Bi₇Ta₃O₁₈ (space group C2/m, No. 12) by DFT (r2SCAN) => D_calc 9.33 g/cm3, energy relative to competing phases 4 meV per atom, E_coh per atom 5.27 eV/atom [measured: Bi7Ta3O18 (phase not stated): density = 9.395 g/cm³ (from XRD lattice parameters)]